According to DFT (PBEsol), the (101) surface of Zr5Ag (P4/mmm) (9.2 Å film) has a surface energy per unit area of 1.86 J m⁻².
According to DFT (PBEsol), the (100) surface of TiCo2Al (Imm2) (4.6 Å film) has a surface energy per unit area of 2.69 J m⁻².
According to r²SCAN+D3(BJ)-ATM, YAlN2 (Pna21) has a ΔEf of -1.66 eV per atom.
According to DFT (PBEsol), cubic CoMnVSi (F-43m) has a lattice parameter along the a axis of 5.585 angstrom, a density ρ of 7.354 g/cm3, a mean nearest-neighbor separation of 2.418 angstrom and a smallest interatomic separation of 2.418 angstrom.
At the MACE-MPA-0 (machine-learned potential) level, the orthorhombic PtSrO3(110) surface (Cmcm) (9.2 Å thick layer) shows a surface energy per unit area of 1.24 J m⁻².
At the hybrid DFT (HSE06) level, tetragonal W2NbVO10 (P4mm) (remark: doubtful) shows a calculated largest Eg near the Fermi energy of 1.765 eV.
According to PET-OMat-S (machine-learned potential), the tetragonal Rh8Ta(110) surface (I4/mmm) (11.4 Å thick layer) has a surface energy per unit area of 2.20 J m⁻².
At the DFT (r2SCAN) level, the monoclinic ordered Si0.5Ge0.5(010) surface (Cm) (7.9 Å slab, dangling bonds saturated with H) shows an electron affinity (EA) of 3.33 eV.